Computed values

DFT-HSE06 run on amorphous Ga-Zn oxide (Ga:Zn = 2:1) (remark: a learned potential made the glass) finished: Ga character of the lowest unoccupied state = 31 %, Zn character of the lowest unoccupied state = 17 %, O character of the lowest unoccupied state = 51 %